First-principles data

We ran DFT (r2SCAN) on ZrRhIrSn (space group I-4m2) and found that its g(E_F) is 0.19 per eV per atom.

We ran hybrid DFT (HSE06) on AmHfO₆SrTi (space group F-43m) and found that its calculated electronic band gap is 0.77 eV.

When Ti4C2AsTe (space group P-6m2) is calculated with DFT (r2SCAN), the reflectance at a wavelength of 450 nm is 41 %, the reflectance at a wavelength of 550 nm is 43 %, the reflectance at a wavelength of 633 nm is 45 % and the reflectance at a wavelength of 650 nm is 45 %.

We ran r2SCAN+rVV10 on CuC₆O₆S₂F₄·6H₂O (space group P-1) and found that its splitting between the top valence band and the next same-spin band is 0.52 eV and its energy separation between the spin-up and spin-down valence-band maxima is 0.55 eV.